Calculated properties

* hydroxylated monoclinic ZrO2(-111) with 4.5 bridging OH nm⁻², reaction O-H* + Ru(tmm)(CO)3 → O-Ru(CO)3(tmm·H)* (Ru(tmm)(CO)3 = tricarbonyl(trimethylenemethane)ruthenium) at a full inhibitor layer of aniline (bound by aniline + OH* → C6H6N* + H2O; 2.3 per nm²), 1.33 nm² surface unit cell: rev-vdW-DF2//r2SCAN+rVV10 (remark: not checked against measurements) reaction energy to the adsorbed products, relative to the separated reactants 0.37 eV
* monoclinic HfO2 (P21/c), interstitial Ti, charge +3, spin 1/2, about C1 symmetry, nucleus: Ti with 6 O at 1.89 to 2.67 Å and 2 Hf at 2.57 to 2.69 Å, part of the defect and with the most spin: HSE06 (remark: transition-metal guests' couplings missed their lab check; the orbital term is left out, and may be large) ⁴⁷Ti anisotropic hyperfine coupling b (A∥ = a + 2b) 11.3 MHz
* N2 interstitial in amorphous InGaZnO4 with a low mass density of 5.53 g cm⁻³, cavity-adjacent position occupied in the 0 charge state by molecular N2, both N atoms uncoordinated by metal, εF at the CBM, chemical potential taken from N2 gas: HISS (remark: a learned potential made the glass; not checked against measurements; without dispersion; one site in one model; includes a lasting rearrangement of the glass) E^f (q = 0) 0.57 eV
* gas-phase Mo(CO)3(PF3)⁺ production via e⁻ + Mo(CO)4(PF3) → Mo(CO)3(PF3)⁺ + CO + 2e⁻: r2SCAN-D4//ωB97X-D3(BJ) (remark: not checked against measurements) thermochemical onset at 0 K 10.02 eV
* the gas-phase dissociative ionization e⁻ + PH2(NCO) → PH2 + NCO⁺ + 2 e⁻: B2GP-PLYP-D3(BJ)//ωB97X-D3(BJ) (remark: not checked against measurements) thermochemical onset at 0 K 15.34 eV
* AlN(10-10), with one NH2 on each top Al and one H on each top N, after adsorbing 6.5 HF per nm², 0.93 nm² cell: r2SCAN+rVV10 pre-modification mean Bader charge of surface Al that becomes bonded to 1 added F 2.51 e, mean Bader charge of surface Al bonded to 1 added F, after modification 2.53 e, dbb(Al–N), mean over intact back bonds, before modification, surface Al bonded to 1 added F 1.898 Å, mean bond distance from surface Al carrying 1 added F to its back-bonded N neighbours, intact bonds, after modification 1.882 Å
* adsorbed CO on Ru(0001) with preadsorbed O at 7.9 atoms/nm², 1.02 nm² surface supercell: r2SCAN+rVV10//rev-vdW-DF2 (remark: the same calculation in rev-vdW-DF2 missed its lab check on clean surfaces) adsorption energy, with more negative values meaning stronger binding -1.84 eV, adsorption energy relative to that on the clean surface (positive = destabilized) 0.38 eV
* pristine iridium (111) substrate, surface Ir atom (bonded to 9 Ir, and to Cl of the adsorbate; level with the adsorbate-free surface's top heavy atom; one of 4 alike) beside reacted Si2Cl6 (split into Cl2Si (on Ir), Cl3Si (on Ir) and Cl (on Ir)), at a coverage of 0.98/nm²: r2SCAN ΔSCF on r2SCAN+rVV10 geometries (remark: its lab check passed, but had no case like this; other products may be lower) Ir 4f7/2 core-level binding energy (CLBE, Fermi-level reference, aligned to one measured peak) 60.50 eV, Ir 4f7/2 chemical shift referenced to the substrate's own Ir 4f7/2 line -0.31 eV, initial-state contribution to the substrate-referenced iridium 4f7/2 binding-energy shift -0.33 eV, final-state term of ΔEB(Ir 4f7/2) relative to the substrate peak 0.02 eV
* [Cu(N2H4)(H2O)2]+ in aqueous media, T-shaped, singlet, ligand bound by 1 amine N; ligand, in any protonation state: hydrazine: B3LYP-D4/C-PCM with no outer waters maximum harmonic frequency ω_max 3814 cm-1
* Si3N4 on polar-face Al0.25Ga0.75N, N atom (bonded to 1 Al at 1.89 Å and 3 Ga at 1.95 Å; 1.4 Å into the Al0.25Ga0.75N from the interface at the metal face (0001) of Al0.25Ga0.75N) in a stack: r2SCAN ΔSCF on HSE06 geometries (remark: atoms' shifts narrowly missed their lab check; one small model of the interface) N 1s binding energy shift relative to the average inside the Al0.25Ga0.75N layer -0.06 eV
* beta-silicon nitride, As at the Si position (As(Si)), q = -1, off-site relaxation to a geometry resembling As_i + neighboring vacancy: HSE06 (remark: its small supercell probably lowers the symmetry) minimum arsenic–nitrogen separation within the combined coordination environment of As and its starting site 1.86 Å, stretching constant k(As–N) for the nearest N among atoms neighboring As or its starting site 13.4 eV/Å², d(As–N) for the 2nd–3rd closest N neighboring As or its starting site 1.90 Å, As–N stretching force constant for the 2nd to 3rd nearest N atoms among the neighbors of As and of its initial site 11.2 eV/Å², interatomic distance between As and the 4th nearest of the nitrogen atoms neighboring it or its starting position 3.33 Å, k_stretch(As–N) for the 4th closest N to As among those adjacent to it or to its initial site -0.9 eV/Å²
* isolated neutral Ne–Al diatomic system, lowest electronic state found, interaction energy divided by the bare nuclear Coulomb repulsion: scalar-relativistic r2SCAN (remark: not checked against measurements) φ(r = 0.1 Å) 0.523, φ(r = 0.15 Å) 0.408, φ(r = 0.2 Å) 0.327, φ(r = 0.25 Å) 0.261, φ(r = 0.3 Å) 0.208, φ(r = 0.35 Å) 0.167